* intermetallic Zr2Pd3Au4 [C2/m, #12]: r2SCAN meta-GGA absorption cross section per unit volume of a small sphere in water from 400 to 700 nm 11 μm²/μm³, absorption cross section per unit volume of a small sphere in water from 700 to 1350 nm 4.9 μm²/μm³
* intermetallic YMnNi2 [R-3m, #166]: r2SCAN meta-GGA absorption cross section per unit volume of a small sphere in water from 400 to 700 nm 16 μm²/μm³, absorption cross section per unit volume of a small sphere in water from 700 to 1350 nm 4.6 μm²/μm³
* intermetallic La2Ni2Zn [Cmmm, #65]: r2SCAN meta-GGA absorption cross section per unit volume of a small sphere in water from 400 to 700 nm 18 μm²/μm³, absorption cross section per unit volume of a small sphere in water from 700 to 1350 nm 4.8 μm²/μm³
* HfFe4Ag [F-43m]: r2SCAN meta-GGA absorption cross section per unit volume of a small sphere in water from 400 to 700 nm 17 μm²/μm³, absorption cross section per unit volume of a small sphere in water from 700 to 1350 nm 4.0 μm²/μm³